Task: estimate the r²SCAN result for Y2MgAu4Zn3 (P-4m2).
Answer: first-neighbor distance r(Au–Zn) 2.50 Å, first-neighbor distance r(Mg–Au) 2.69 Å and first-neighbor distance r(Y–Zn) 3.17 Å

Q: What does r2SCAN+rVV10 give for CaAuScTe3 (calcium gold scandium telluride) (P21/m)?
A: The first-neighbor distance r(Au–Te) is 2.73 Å, the first-neighbor distance r(Sc–Te) is 2.91 Å and the first-neighbor distance r(Ca–Te) is 3.20 Å.

Q: What does r²SCAN give for intermetallic Ti6InBi (Amm2)?
A: The shortest Ti–Ti distance is 2.73 Å, the first-neighbor distance r(Ti–In) is 2.89 Å and the first-neighbor distance r(Ti–Bi) is 2.91 Å.

Task: estimate the r²SCAN result for intermetallic La2Ga (Pnma).
Answer: first-neighbor distance r(La–Ga) 3.14 Å

Q: What does r2SCAN+rVV10 give for Y3SbP (Pnma)?
A: The first-neighbor distance r(Y–P) is 2.64 Å and the first-neighbor distance r(Y–Sb) is 3.19 Å.

Q: What does r²SCAN give for intermetallic Ca3Co2Ga3 (C2/m)?
A: The shortest Co–Co distance is 2.30 Å, the first-neighbor distance r(Co–Ga) is 2.40 Å, the first-neighbor distance r(Ca–Co) is 2.70 Å and the first-neighbor distance r(Ca–Ga) is 3.07 Å.

Q: What does r2SCAN+U give for MnPaF6 (R-3)?
A: The first-neighbor distance r(Mn–F) is 2.11 Å and the first-neighbor distance r(Pa–F) is 2.20 Å.

Q: What does r²SCAN give for intermetallic Sr8PdPtAu2 (P2/m)?
A: The first-neighbor distance r(Sr–Pt) is 3.01 Å, the first-neighbor distance r(Sr–Pd) is 3.04 Å and the first-neighbor distance r(Sr–Au) is 3.13 Å.

Q: What does r²SCAN give for intermetallic ScTiZn2 (Fm-3m)?
A: The first-neighbor distance r(Sc–Zn) is 2.81 Å and the first-neighbor distance r(Ti–Zn) is 2.81 Å.

Q: What does r²SCAN give for Sr2MnPd4As3 (strontium manganese palladium arsenide) (P-4m2)?
A: The first-neighbor distance r(Pd–As) is 2.50 Å, the first-neighbor distance r(Mn–Pd) is 2.57 Å and the first-neighbor distance r(Sr–As) is 3.29 Å.

Q: What does r²SCAN give for Na3Y3ZrS8 (sodium yttrium zirconium sulfide) (R-3m)?
A: The first-neighbor distance r(Zr–S) is 2.60 Å, the first-neighbor distance r(Y–S) is 2.73 Å and the first-neighbor distance r(Na–S) is 2.90 Å.

Q: What does r2SCAN+U+rVV10 give for PbFe2Cl8 (C2/m)?
A: The first-neighbor distance r(Fe–Cl) is 2.17 Å and the first-neighbor distance r(Pb–Cl) is 2.87 Å.

Q: What does r2SCAN+U+rVV10 give for CdMn2SnCl8 (cadmium manganese tin chloride) (P2/m)?
A: The first-neighbor distance r(Mn–Cl) is 2.54 Å, the first-neighbor distance r(Cd–Cl) is 2.61 Å and the first-neighbor distance r(Sn–Cl) is 2.79 Å.

Q: What does r²SCAN give for intermetallic TaMn2Al5 (I4/mmm)?
A: The first-neighbor distance r(Mn–Al) is 2.57 Å and the first-neighbor distance r(Ta–Al) is 2.75 Å.

Task: estimate the r²SCAN result for NaCoPu2N4 (Cmcm).
Answer: first-neighbor distance r(Co–N) 1.87 Å, first-neighbor distance r(Pu–N) 2.26 Å and first-neighbor distance r(Na–N) 2.87 Å

Q: What does r2SCAN+rVV10 give for Sr2ZnSb2 (strontium zinc antimonide) (Cmc21)?
A: The first-neighbor distance r(Zn–Sb) is 2.74 Å and the first-neighbor distance r(Sr–Sb) is 3.22 Å.

Q: What does r2SCAN+rVV10 give for C6H12N2S4 (C2/m)?
A: The first-neighbor distance r(C–H) is 1.09 Å, the first-neighbor distance r(C–N) is 1.29 Å and the first-neighbor distance r(C–S) is 1.74 Å.

Q: What does r²SCAN give for intermetallic YScGa (P-62m)?
A: The first-neighbor distance r(Sc–Ga) is 2.85 Å and the first-neighbor distance r(Y–Ga) is 3.13 Å.

Task: estimate the r²SCAN result for La3Mg2Zn9 (Immm).
Answer: shortest Zn–Zn distance 2.53 Å, first-neighbor distance r(Mg–Zn) 2.74 Å and first-neighbor distance r(La–Zn) 3.16 Å

Q: What does r2SCAN+rVV10 give for LaPu2I6 (lanthanum plutonium iodide) (C2/m)?
A: The first-neighbor distance r(Pu–I) is 3.15 Å and the first-neighbor distance r(La–I) is 3.20 Å.

Q: What does r2SCAN+rVV10 give for PbAuCl3 (P21/c)?
A: The first-neighbor distance r(Au–Cl) is 2.30 Å and the first-neighbor distance r(Pb–Cl) is 2.79 Å.

Q: What does r2SCAN+rVV10 give for Rb2PuSnTe4 (P2/m)?
A: The first-neighbor distance r(Pu–Te) is 3.11 Å, the first-neighbor distance r(Sn–Te) is 3.12 Å and the first-neighbor distance r(Rb–Te) is 3.64 Å.

Task: estimate the r2SCAN+rVV10 result for anti-Th3P4-type Pr4As3.
Answer: first-neighbor distance r(Pr–As) 2.98 Å

Task: estimate the r²SCAN result for U4As3N4 (Amm2).
Answer: first-neighbor distance r(U–N) 2.25 Å and shortest As–As distance 2.65 Å